Compound, Case, Functional, Remark, Result
Ru(C6H6)(chd) adsorbed on Ru(0001) precovered with 7.5 CO per nm², "1.59 nm² cell, chd: 1,3-cyclohexadiene", r²SCAN+rVV10//rev-vdW-DF2, the same calculation in rev-vdW-DF2 missed its lab check on clean surfaces, adsorption energy (negative if bound) -2.32 eV; change in adsorption energy from the clean surface (positive if weaker) -0.17 eV
AlI3 adsorbed on F-precovered (15.0 nm⁻²) Al-terminated Al3Ti(110), in-plane cell area 1.4 nm², RPBE//rev-vdW-DF2, the same calculation in rev-vdW-DF2 missed its lab check on clean surfaces; the surface itself rearranges; it may split as it lands; the layer has a lower arrangement that the search missed; may include a further rebuilding of the surface, adsorption energy (negative if bound) -0.56 eV
octafluorocyclobutane adsorbed on bare GaAs(110), "adsorbed as the whole molecule, 0.74 per square nanometre", rev-vdW-DF2//r²SCAN+rVV10, the same calculation in r2SCAN+rVV10 missed its lab check, adsorption energy (negative if bound) -0.28 eV
Rh(Me-amd)(CO)2 adsorbed on Rh(111) precovered with 15.9 Zn per nm², "1.57 nm² cell, Me-amd: N,N'-dimethylacetamidinate", rev-vdW-DF2, this method missed its lab check on clean surfaces, adsorption energy (negative if bound) -1.31 eV
Ir(C2H4)2(acetylacetonate) adsorbed on the Ir(111) surface pre-covered by 15.5 Zn atoms per nm², "1.61 nm² cell, acac: acetylacetonate", optB88-vdW//rev-vdW-DF2, the same calculation in rev-vdW-DF2 missed its lab check on clean surfaces, adsorption energy (negative if bound) -1.06 eV
I2 adsorbed on Al-terminated D023-ZrAl3(110), -, r²SCAN+rVV10//rev-vdW-DF2, "the same calculation in rev-vdW-DF2 missed its lab check; some starts fell apart, so it may be short-lived", adsorption energy (negative if bound) -1.59 eV; formation energy (against HI(g) and H2(g)) -1.49 eV
CO2/bixbyite-Y2O3(111) (clean surface), "adsorbed as the whole molecule, 0.52 per square nanometre", rev-vdW-DF2//r²SCAN+rVV10, -, adsorption energy (negative if bound) -1.44 eV
GeH4 on clean GaN(10-10), "adsorbed as the whole molecule, 1.01 per square nanometre", r²SCAN+rVV10, "not checked against measurements; at best metastable, as a reacted form is lower in r2SCAN+rVV10", adsorption energy (negative if bound) -0.51 eV